Simulation summary

r2SCAN gives Sc2Hf2Os3Pt [P4/mmm] an E_f of -0.87 eV per atom.
diffusion Monte Carlo on cohesion (with LDA's fixed nodes) predicts that cristobalite-type boron phosphate [I-4] has a cohesive energy E_coh from diffusion quantum Monte Carlo of 5.94 eV per atom.
r2SCAN gives Ta2Ru4BeAs [P4/mmm] a B_0 of 247 GPa.
r2SCAN+rVV10 gives AcZn2Si2 [I4/mmm] a density of 7.04 g/cc, a decomposition energy (negative if stable) of 26 meV/atom, an energy of cohesion of 3.79 eV per atom and a DOS at the Fermi level of 0.35 per eV per atom.